Relaxed structures from a DFT study of interstitial Na at the Te core of the 30° Shockley partial in CdTe (F-43m)

They can include metastable forms and reference structures, such as a clean host or a free molecule. Learned potentials proposed many of the starting structures, and made any amorphous part.

The defect in the dipole's cell (Cd288NaTe288, charge +2, net moment 1 μB), relaxed in r2SCAN:
577
Lattice="24.8616 -22.7179 1.0841 23.4425 22.7179 -1.3517 0 0 18.5481" pbc="T T T"
Te 14.405 10.847 -0.661
Cd 33.179 11.858 -0.671
Te 30.519 10.882 -0.554
Te 19.83 7.084 -0.483
Te 27.889 7.086 -0.455
Cd 30.545 8.055 -0.53
Te 22.483 10.858 -0.486
Cd 17.093 11.781 -0.547
Cd 25.161 11.803 -0.488
Te 17.123 14.638 -0.548
Te 25.168 14.642 -0.463
Cd 19.817 15.567 -0.47
Cd 27.843 15.598 -0.507
Cd 27.963 4.256 -0.359
Cd 22.511 8.018 -0.445
Te 19.883 18.417 -0.387
Te 27.883 18.436 -0.42
Cd 22.576 19.38 -0.365
Te 30.859 -0.51 -0.139
Cd 17.617 0.485 -0.125
Cd 25.525 0.469 -0.15
Cd 33.472 0.513 -0.138
Cd 31.093 -3.348 0.103
Te 36.617 -4.201 0.201
Te 17.769 -8.04 0.337
Cd 36.596 -7.082 0.323
Cd 15.018 -3.375 0.283
Cd 12.413 -7.102 0.595
Te 12.37 -4.29 0.637
Cd 39.327 -3.377 0.607
Te 9.736 -8.04 0.724
Cd 7.122 -3.345 0.848
Te 39.59 -0.501 0.91
Te 47.613 -0.493 0.871
Cd 44.959 0.471 0.922
Te 7.186 -0.498 1.078
Cd 4.554 0.512 1.096
Te 4.882 3.335 1.322
Cd 7.587 4.272 1.344
Cd 39.956 4.371 1.323
Te 7.657 7.113 1.446
Te 39.933 7.174 1.403
Cd 37.226 0.757 1.565
Te 13.136 3.231 1.648
Te 37.253 3.511 1.638
Cd 10.359 8.018 1.58
Cd 34.538 8.12 1.625
Te 34.533 10.932 1.638
Cd 13.068 11.814 1.646
Te 15.773 7.065 1.743
Cd 15.807 4.214 1.807
Te 31.899 7.111 1.786
Cd 18.459 8.004 1.826
Te 18.448 10.853 1.777
Te 26.506 10.866 1.829
Cd 21.134 11.789 1.83
Cd 29.175 11.824 1.771
Te 21.157 14.635 1.848
Te 29.179 14.656 1.803
Te 21.283 3.307 1.944
Cd 31.934 4.29 1.869
Te 23.866 7.084 1.88
Cd 26.537 8.031 1.863
Cd 23.841 15.587 1.861
Te 23.902 18.43 1.945
Cd 26.584 19.402 1.913
Cd 13.526 0.398 2.031
Te 29.307 3.29 1.968
Cd 23.952 4.249 1.972
Te 18.9 -0.481 2.215
Te 26.86 -0.492 2.188
Te 34.859 -0.501 2.192
Cd 21.545 0.481 2.168
Cd 29.512 0.464 2.17
Cd 24.406 -18.443 2.448
Te 24.374 -4.255 2.374
Te 32.488 -4.263 2.437
Cd 19.018 -3.314 2.423
Cd 27.047 -3.327 2.368
Te 21.724 -19.418 2.516
Te 24.476 -15.608 2.53
Cd 27.159 -14.656 2.51
Te 27.179 -11.815 2.525
Cd 29.863 -10.885 2.546
Te 21.781 -8.026 2.536
Te 29.849 -8.038 2.493
Cd 24.455 -7.091 2.48
Cd 35.178 -3.367 2.483
Cd 19.176 -14.616 2.623
Te 35.244 -11.844 2.63
Cd 21.824 -10.857 2.566
Cd 32.534 -7.123 2.551
Te 16.376 -4.29 2.595
Te 19.146 -11.796 2.665
Te 37.943 -8.037 2.656
Cd 16.429 -7.11 2.665
Cd 13.774 -10.874 2.834
Te 13.762 -8.057 2.885
Cd 40.642 -7.144 2.852
Te 40.696 -4.279 2.925
Cd 43.41 -3.361 3.015
Cd 11.117 -3.304 3.001
Cd 8.409 -7.105 3.057
Te 8.445 -4.278 3.149
Te 43.595 -0.513 3.223
Cd 40.982 0.516 3.233
Te 11.163 -0.49 3.312
Cd 8.568 0.566 3.322
Te 3.304 -0.474 3.441
Cd 0.643 0.48 3.472
Te 41.19 3.318 3.627
Te 8.956 3.362 3.666
Cd 38.592 8.104 3.733
Cd 11.707 4.229 3.888
Te 11.705 7.077 3.91
Te 35.904 7.207 3.934
Cd 35.856 4.411 3.97
Cd 14.403 7.993 4.05
Te 14.408 10.854 3.977
Cd 33.178 11.844 3.969
Te 17.227 3.304 4.147
Cd 30.541 8.05 4.108
Te 30.517 10.877 4.084
Cd 17.096 11.782 4.092
Cd 25.16 11.807 4.149
Te 17.122 14.638 4.09
Cd 27.854 15.608 4.129
Te 33.284 3.317 4.195
Cd 19.904 4.247 4.243
Te 19.824 7.085 4.156
Te 27.884 7.081 4.183
Cd 22.506 8.018 4.193
Te 22.482 10.858 4.151
Te 25.177 14.647 4.174
Cd 19.816 15.564 4.167
Te 19.876 18.414 4.248
Te 27.913 18.448 4.217
Te 25.3 3.293 4.304
Cd 27.956 4.251 4.28
Cd 22.569 19.373 4.267
Te 14.934 -0.513 4.461
Te 22.852 -0.481 4.512
Te 30.865 -0.511 4.504
Cd 17.545 0.499 4.509
Cd 25.511 0.465 4.498
Cd 33.477 0.512 4.502
Cd 28.42 -18.445 4.741
Te 28.416 -4.268 4.697
Cd 23.019 -3.314 4.688
Cd 31.095 -3.349 4.742
Te 25.728 -19.403 4.758
Cd 20.433 -18.433 4.842
Te 28.498 -15.605 4.824
Cd 25.834 -10.875 4.843
Te 25.806 -8.036 4.8
Cd 28.486 -7.111 4.806
Te 20.354 -4.256 4.754
Te 36.616 -4.203 4.838
Te 20.474 -15.605 4.932
Cd 31.191 -14.675 4.864
Cd 23.154 -14.649 4.853
Te 23.155 -11.815 4.881
Te 31.217 -11.826 4.867
Te 33.912 -8.04 4.879
Cd 20.432 -7.087 4.856
Cd 15.032 -3.299 4.907
Cd 17.802 -10.859 4.992
Cd 33.909 -10.904 4.951
Te 17.765 -8.036 4.987
Cd 36.594 -7.085 4.96
Te 15.126 -11.8 5.139
Cd 12.421 -7.143 5.22
Cd 39.326 -3.378 5.244
Te 12.415 -4.325 5.285
Te 9.738 -8.053 5.364
Cd 7.148 -3.302 5.476
Te 39.595 -0.502 5.548
Te 47.58 -0.499 5.494
Cd 44.933 0.475 5.553
Te 7.355 -0.463 5.681
Cd 12.54 0.37 5.702
Cd 4.684 0.488 5.759
Te 4.904 3.323 5.972
Cd 7.61 4.254 6.002
Cd 39.954 4.372 5.961
Te 39.931 7.174 6.041
Te 7.671 7.097 6.105
Cd 37.231 0.755 6.204
Te 13.034 3.192 6.19
Te 37.253 3.51 6.275
Cd 10.38 7.985 6.251
Cd 34.536 8.112 6.263
Te 34.532 10.924 6.278
Cd 13.064 11.811 6.284
Cd 15.742 4.126 6.413
Te 15.74 7.001 6.374
Te 31.896 7.105 6.423
Te 18.434 10.823 6.413
Cd 29.17 11.818 6.407
Te 29.177 14.651 6.44
Cd 31.931 4.285 6.506
Te 23.857 7.072 6.515
Cd 18.42 7.968 6.463
Cd 26.528 8.022 6.499
Te 26.5 10.858 6.465
Cd 21.118 11.77 6.468
Te 21.148 14.619 6.484
Cd 23.83 15.574 6.494
Cd 26.57 19.387 6.537
Te 21.259 3.295 6.581
Te 29.304 3.285 6.605
Cd 23.933 4.236 6.611
Te 23.89 18.418 6.577
Te 18.822 -0.493 6.849
Te 26.858 -0.497 6.827
Te 34.864 -0.503 6.831
Cd 21.482 0.469 6.812
Cd 29.51 0.461 6.809
Te 24.376 -4.261 7.011
Cd 27.048 -3.331 7.006
Cd 24.407 -18.443 7.081
Cd 27.159 -14.658 7.141
Te 29.851 -8.044 7.129
Cd 24.455 -7.097 7.117
Te 32.49 -4.267 7.074
Cd 35.18 -3.37 7.121
Cd 18.989 -3.328 7.065
Te 21.723 -19.417 7.152
Te 24.476 -15.608 7.165
Te 27.179 -11.818 7.16
Cd 21.823 -10.859 7.203
Cd 29.865 -10.892 7.181
Te 21.78 -8.029 7.174
Cd 32.535 -7.126 7.186
Te 16.333 -4.262 7.249
Cd 19.175 -14.619 7.259
Te 35.248 -11.869 7.28
Te 19.145 -11.799 7.302
Te 37.942 -8.04 7.294
Cd 16.412 -7.083 7.303
Cd 13.775 -10.887 7.471
Te 13.759 -8.071 7.527
Cd 40.64 -7.145 7.489
Te 40.695 -4.281 7.562
Cd 11.132 -3.356 7.625
Cd 8.409 -7.112 7.693
Cd 43.41 -3.361 7.653
Te 8.447 -4.281 7.779
Te 43.597 -0.513 7.866
Cd 40.983 0.514 7.874
Te 11.407 -0.58 8.046
Te 3.26 -0.485 8.014
Cd 8.731 0.465 8.017
Cd 0.608 0.486 8.078
Te 8.98 3.286 8.324
Te 41.189 3.317 8.263
Cd 38.59 8.103 8.373
Cd 11.733 4.091 8.538
Cd 35.855 4.409 8.607
Te 11.723 6.975 8.565
Te 35.902 7.204 8.572
Te 14.403 10.836 8.61
Cd 33.165 11.826 8.606
Cd 14.395 7.973 8.677
Cd 30.534 8.038 8.744
Te 30.504 10.864 8.722
Cd 17.091 11.773 8.724
Te 17.12 14.631 8.725
Te 17.156 3.267 8.782
Te 33.283 3.315 8.832
Te 19.801 7.049 8.787
Te 27.876 7.073 8.819
Cd 22.483 7.993 8.826
Te 22.469 10.836 8.787
Cd 25.146 11.787 8.785
Te 25.159 14.628 8.809
Cd 19.814 15.562 8.802
Cd 27.834 15.585 8.764
Te 27.874 18.423 8.847
Te 25.292 3.286 8.938
Cd 19.85 4.203 8.874
Cd 27.949 4.243 8.915
Te 19.878 18.412 8.884
Cd 22.571 19.376 8.902
Te 22.835 -0.49 9.132
Te 30.867 -0.514 9.14
Cd 17.344 0.443 9.082
Cd 25.497 0.459 9.128
Cd 33.478 0.511 9.139
Te 14.662 -0.587 9.173
Te 28.418 -4.271 9.333
Cd 23.015 -3.322 9.32
Te 25.725 -19.403 9.394
Cd 28.418 -18.444 9.37
Te 25.807 -8.038 9.437
Cd 28.487 -7.114 9.44
Te 20.349 -4.261 9.385
Cd 31.096 -3.352 9.379
Cd 20.431 -18.435 9.478
Te 28.494 -15.605 9.458
Cd 23.153 -14.651 9.489
Cd 31.186 -14.674 9.501
Te 23.154 -11.817 9.517
Te 31.216 -11.826 9.506
Cd 25.834 -10.877 9.478
Te 33.912 -8.04 9.516
Cd 20.428 -7.092 9.493
Te 36.616 -4.205 9.476
Te 20.473 -15.607 9.569
Cd 17.798 -10.86 9.624
Cd 33.908 -10.901 9.584
Te 17.759 -8.036 9.613
Cd 36.594 -7.087 9.597
Cd 14.976 -3.351 9.603
Te 15.123 -11.801 9.783
Cd 12.401 -7.198 9.867
Te 12.366 -4.39 9.945
Cd 39.326 -3.38 9.881
Te 9.711 -8.074 10.008
Cd 7.114 -3.361 10.111
Te 47.6 -0.497 10.134
Te 7.177 -0.508 10.176
Te 39.592 -0.504 10.186
Cd 44.948 0.47 10.193
Cd 4.543 0.511 10.34
Te 4.888 3.326 10.611
Cd 7.597 4.243 10.613
Cd 39.954 4.371 10.598
Te 7.67 7.083 10.736
Te 39.931 7.173 10.679
Cd 37.229 0.755 10.842
Te 13.133 3.219 10.924
Te 37.253 3.509 10.913
Cd 10.379 7.979 10.855
Cd 34.534 8.11 10.902
Te 34.528 10.921 10.916
Cd 13.065 11.803 10.917
Te 15.768 7.056 11.016
Te 18.444 10.843 11.049
Cd 29.159 11.803 11.047
Cd 15.804 4.206 11.096
Cd 31.931 4.283 11.143
Te 31.895 7.104 11.06
Cd 18.456 7.994 11.101
Cd 26.518 8.013 11.136
Te 26.489 10.848 11.103
Cd 21.129 11.781 11.104
Te 21.152 14.628 11.121
Te 29.153 14.634 11.08
Cd 23.835 15.58 11.133
Te 21.244 3.29 11.208
Te 29.303 3.284 11.24
Cd 23.921 4.227 11.243
Te 23.847 7.064 11.15
Te 23.892 18.424 11.215
Cd 26.573 19.393 11.179
Te 18.758 -0.49 11.413
Cd 21.433 0.459 11.407
Cd 29.509 0.46 11.441
Te 26.857 -0.499 11.451
Te 34.863 -0.503 11.469
Cd 13.43 0.406 11.475
Te 24.373 -4.261 11.644
Cd 27.046 -3.332 11.639
Cd 24.403 -18.443 11.716
Te 32.491 -4.268 11.712
Cd 18.992 -3.313 11.692
Te 21.721 -19.42 11.788
Te 24.473 -15.609 11.802
Cd 27.155 -14.656 11.775
Te 27.177 -11.817 11.797
Cd 21.822 -10.861 11.838
Cd 29.861 -10.887 11.816
Te 21.781 -8.031 11.807
Te 29.85 -8.04 11.767
Cd 24.455 -7.096 11.751
Cd 32.535 -7.127 11.824
Cd 35.18 -3.37 11.758
Cd 19.174 -14.619 11.895
Te 35.248 -11.877 11.908
Te 19.144 -11.8 11.934
Te 37.941 -8.047 11.93
Cd 16.409 -7.122 11.941
Te 16.351 -4.297 11.884
Cd 13.771 -10.891 12.119
Cd 40.64 -7.148 12.124
Te 13.75 -8.076 12.183
Te 40.695 -4.284 12.198
Cd 11.049 -3.368 12.246
Cd 8.38 -7.131 12.338
Cd 43.41 -3.364 12.288
Te 8.381 -4.306 12.431
Cd 8.516 0.463 12.418
Te 43.597 -0.515 12.5
Cd 40.984 0.513 12.51
Te 11.083 -0.599 12.589
Te 3.29 -0.48 12.68
Cd 0.632 0.478 12.729
Te 41.189 3.316 12.9
Te 8.975 3.303 12.969
Cd 38.591 8.101 13.013
Cd 11.747 4.219 13.158
Cd 35.856 4.409 13.246
Te 11.717 7.055 13.213
Te 35.903 7.204 13.21
Cd 33.174 11.845 13.244
Cd 14.414 7.993 13.324
Te 14.407 10.852 13.252
Te 17.222 3.278 13.431
Te 19.821 7.075 13.431
Cd 30.538 8.045 13.381
Te 22.479 10.853 13.425
Te 30.513 10.872 13.358
Cd 17.097 11.781 13.363
Cd 25.157 11.803 13.424
Te 17.122 14.637 13.363
Te 25.17 14.644 13.449
Cd 19.816 15.564 13.44
Cd 27.845 15.609 13.406
Te 33.283 3.316 13.469
Cd 19.897 4.235 13.524
Cd 27.951 4.246 13.549
Te 27.881 7.077 13.454
Cd 22.503 8.012 13.467
Te 19.878 18.414 13.522
Te 27.891 18.449 13.49
Cd 22.571 19.375 13.541
Te 25.293 3.29 13.569
Te 22.827 -0.484 13.727
Cd 25.491 0.461 13.746
Te 14.883 -0.517 13.839
Te 30.865 -0.511 13.774
Cd 17.516 0.454 13.785
Cd 33.477 0.512 13.776
Te 25.719 -19.405 14.029
Cd 28.403 -18.435 14.012
Te 20.348 -4.255 14.012
Te 28.416 -4.267 13.969
Cd 23.013 -3.313 13.952
Cd 31.095 -3.349 14.013
Cd 20.431 -18.435 14.114
Te 28.491 -15.598 14.093
Cd 31.184 -14.67 14.13
Cd 23.151 -14.65 14.125
Te 31.215 -11.824 14.137
Cd 25.832 -10.874 14.114
Te 25.805 -8.035 14.073
Cd 20.431 -7.088 14.124
Cd 28.484 -7.109 14.077
Te 36.618 -4.206 14.113
Te 20.472 -15.607 14.204
Te 23.153 -11.816 14.154
Cd 33.91 -10.909 14.217
Te 33.913 -8.045 14.151
Cd 36.595 -7.088 14.232
Cd 14.995 -3.331 14.192
Cd 17.803 -10.87 14.264
Te 17.767 -8.047 14.251
Te 15.126 -11.803 14.426
Cd 12.407 -7.127 14.513
Cd 39.328 -3.38 14.518
Te 9.727 -8.054 14.643
Te 12.371 -4.315 14.566
Cd 7.117 -3.272 14.762
Te 39.597 -0.504 14.825
Te 47.593 -0.498 14.77
Cd 44.943 0.472 14.828
Te 7.291 -0.425 14.892
Cd 4.629 0.504 15.003
Na 10.54 1.268 14.976
Te 4.881 3.336 15.242
Cd 39.956 4.369 15.236
Cd 7.581 4.27 15.278
Te 39.934 7.171 15.317
Te 7.663 7.107 15.371
Cd 37.233 0.754 15.481
Cd 10.368 7.997 15.534
Cd 34.536 8.117 15.537
Te 13.123 3.211 15.556
Te 37.254 3.509 15.551
Te 34.532 10.93 15.552
Cd 13.065 11.814 15.559
Cd 15.846 4.191 15.726
Te 15.762 7.043 15.66
Te 31.897 7.109 15.696
Cd 18.449 7.993 15.741
Te 18.442 10.843 15.688
Te 26.504 10.864 15.739
Cd 21.128 11.782 15.742
Cd 29.173 11.823 15.681
Te 29.174 14.656 15.715
Cd 31.932 4.288 15.779
Te 23.867 7.082 15.789
Cd 26.537 8.029 15.772
Te 21.152 14.629 15.759
Cd 23.834 15.582 15.77
Cd 26.571 19.395 15.818
Te 21.282 3.304 15.853
Te 29.304 3.288 15.875
Cd 23.951 4.247 15.884
Te 23.891 18.426 15.855
Te 18.894 -0.486 16.091
Te 26.85 -0.493 16.079
Te 34.863 -0.502 16.105
Cd 13.537 0.351 16.142
Cd 21.542 0.478 16.061
Cd 29.504 0.463 16.074
Te 24.372 -4.255 16.276
Te 32.489 -4.263 16.347
Cd 19.008 -3.317 16.335
Cd 27.045 -3.325 16.275
Te 21.719 -19.418 16.425
Cd 24.4 -18.442 16.353
Te 24.472 -15.607 16.438
Cd 27.152 -14.651 16.412
Te 27.175 -11.812 16.433
Cd 29.86 -10.882 16.449
Te 21.781 -8.026 16.442
Te 29.849 -8.036 16.401
Cd 24.455 -7.092 16.388
Cd 35.18 -3.368 16.394
Cd 19.178 -14.622 16.534
Cd 21.825 -10.857 16.476
Cd 32.534 -7.121 16.455
Te 16.361 -4.286 16.493
Te 35.247 -11.862 16.551
Te 19.149 -11.802 16.575
Te 37.943 -8.038 16.568
Cd 16.418 -7.109 16.57
Cd 13.772 -10.871 16.752
Te 13.755 -8.054 16.813
Cd 40.643 -7.143 16.763
Te 40.699 -4.279 16.837
Cd 43.414 -3.36 16.928
Cd 11.077 -3.238 16.861
Cd 8.399 -7.093 16.966
Te 8.423 -4.265 17.051
Te 43.605 -0.513 17.142
Cd 40.99 0.513 17.149
Te 3.28 -0.477 17.302
Cd 8.528 0.416 17.357
Cd 0.624 0.482 17.36
Te 11.18 -0.516 17.466
Te 41.192 3.316 17.538
Te 8.958 3.281 17.581
Cd 38.591 8.106 17.646
Te 11.713 7.004 17.846
Te 35.903 7.207 17.846
Cd 11.722 4.13 17.855
Cd 35.855 4.411 17.881
Cd 14.392 7.985 17.965
Te 17.235 3.293 18.079
Te 33.282 3.318 18.105
Te 25.308 3.297 18.212
Cd 19.913 4.245 18.157
Te 15.012 -0.558 18.424
Te 22.868 -0.479 18.399
Cd 28.4 -18.431 18.645
Te 28.413 -4.265 18.606
Cd 23.025 -3.311 18.593
Te 25.715 -19.403 18.666
Te 28.485 -15.594 18.73
Te 25.805 -8.033 18.711
Cd 28.485 -7.108 18.715
Te 20.362 -4.257 18.655
Cd 20.434 -18.434 18.754
Te 20.476 -15.606 18.845
Cd 31.172 -14.655 18.764
Cd 23.155 -14.648 18.765
Te 23.156 -11.814 18.792
Te 31.212 -11.81 18.773
Cd 25.835 -10.872 18.754
Te 33.911 -8.027 18.787
Cd 20.435 -7.089 18.764
Cd 17.805 -10.863 18.899
Cd 33.903 -10.885 18.852
Te 15.127 -11.799 19.054
